crystal	case	method	remark	Pd 3d5/2 binding energy (referenced to the Fermi level, calibrated to one measured line) [eV]	Pd 3d5/2 chemical shift referenced to the substrate's own Pd 3d5/2 line [eV]
bare Pd(111) slab	surface Pd atom (bonded to 9 Pd, and to N of the adsorbate; 0.1 Å above the adsorbate-free surface's top heavy atom; one of 2 alike) beside the adsorbed product of the step NH3 → NH2* + H* (NH3 dissociates at a bond to H), coverage 0.95 per nm²	RPBE ΔSCF on r2SCAN+rVV10 geometries	the product may have lower forms	335.46	0.37